Relaxed structures from a DFT study of the reaction CH3CH(CH3)OH* → CH3CH(CH2)OH* + H* on Ir(111) precovered with 2.9 CH2CHCH2 per nm²

They can include metastable forms and reference structures, such as a clean host or a free molecule. Learned potentials proposed many of the starting structures, and made any amorphous part.

A slab (C9H15Ir96), relaxed in rev-vdW-DF2 with the first 64 atoms held:
120
Lattice="10.9144 0 0 -5.4572 9.4522 0 0 0 30" pbc="T T F"
Ir 1.364 0.788 6
Ir 4.093 0.788 6
Ir 6.822 0.788 6
Ir 9.55 0.788 6
Ir 0 3.151 6
Ir 2.729 3.151 6
Ir 5.457 3.151 6
Ir 8.186 3.151 6
Ir -1.364 5.514 6
Ir 1.364 5.514 6
Ir 4.093 5.514 6
Ir 6.822 5.514 6
Ir -2.729 7.877 6
Ir 0 7.877 6
Ir 2.729 7.877 6
Ir 5.457 7.877 6
Ir 0 0 8.228
Ir 2.729 0 8.228
Ir 5.457 0 8.228
Ir 8.186 0 8.228
Ir -1.364 2.363 8.228
Ir 1.364 2.363 8.228
Ir 4.093 2.363 8.228
Ir 6.822 2.363 8.228
Ir -2.729 4.726 8.228
Ir 0 4.726 8.228
Ir 2.729 4.726 8.228
Ir 5.457 4.726 8.228
Ir -4.093 7.089 8.228
Ir -1.364 7.089 8.228
Ir 1.364 7.089 8.228
Ir 4.093 7.089 8.228
Ir 0 1.575 10.456
Ir 2.729 1.575 10.456
Ir 5.457 1.575 10.456
Ir 8.186 1.575 10.456
Ir -1.364 3.938 10.456
Ir 1.364 3.938 10.456
Ir 4.093 3.938 10.456
Ir 6.822 3.938 10.456
Ir -2.729 6.301 10.456
Ir 0 6.301 10.456
Ir 2.729 6.301 10.456
Ir 5.457 6.301 10.456
Ir -4.093 8.665 10.456
Ir -1.364 8.665 10.456
Ir 1.364 8.665 10.456
Ir 4.093 8.665 10.456
Ir 1.364 0.788 12.684
Ir 4.093 0.788 12.684
Ir 6.822 0.788 12.684
Ir 9.55 0.788 12.684
Ir 0 3.151 12.684
Ir 2.729 3.151 12.684
Ir 5.457 3.151 12.684
Ir 8.186 3.151 12.684
Ir -1.364 5.514 12.684
Ir 1.364 5.514 12.684
Ir 4.093 5.514 12.684
Ir 6.822 5.514 12.684
Ir -2.729 7.877 12.684
Ir 0 7.877 12.684
Ir 2.729 7.877 12.684
Ir 5.457 7.877 12.684
Ir 0.009 0.012 14.904
Ir 2.743 0.002 14.913
Ir 8.179 0.006 14.893
Ir 1.371 2.353 14.932
Ir 4.1 2.351 14.914
Ir 6.823 2.361 14.931
Ir 9.55 2.357 14.903
Ir -2.72 4.729 14.911
Ir 0.01 4.719 14.903
Ir 2.733 4.701 14.9
Ir 5.472 4.716 14.899
Ir -4.07 7.095 14.895
Ir -1.352 7.089 14.933
Ir 1.361 7.078 14.898
Ir 4.102 7.085 14.909
Ir 0.001 9.449 14.92
Ir -1.351 3.932 17.019
Ir 1.387 8.616 17.048
Ir 2.77 1.585 17.15
Ir 4.138 3.955 17.051
Ir 2.755 6.287 17.076
Ir 5.473 6.311 17.072
Ir 4.088 8.65 17.075
Ir -4.118 8.672 17.051
Ir 5.47 1.537 17.153
Ir -0.035 1.569 17.167
Ir 8.178 1.564 17.174
Ir 1.383 3.919 17.174
Ir 6.847 3.971 17.171
Ir -2.715 6.311 17.177
Ir 0.038 6.261 17.168
Ir -1.388 8.677 17.152
C 6.102 1.33 19.182
C 7.422 2.018 19.17
C 0.164 2.158 19.206
C 2.64 2.224 19.181
C 1.382 3.019 19.168
C 7.293 3.505 19.202
C -0.566 6.121 19.204
C -1.921 6.744 19.169
C -1.862 8.231 19.186
H 6.178 0.274 19.479
H 3.515 2.822 19.476
H 8.204 4.017 19.542
H -0.571 5.077 19.55
H -2.813 8.691 19.491
H -0.735 2.682 19.559
H 0.293 1.219 19.771
H 2.593 1.302 19.785
H 8.209 1.575 19.805
H 5.328 1.837 19.783
H 1.369 3.923 19.803
H 6.426 3.87 19.777
H -2.696 6.278 19.804
H 0.181 6.697 19.776
H -1.032 8.648 19.781
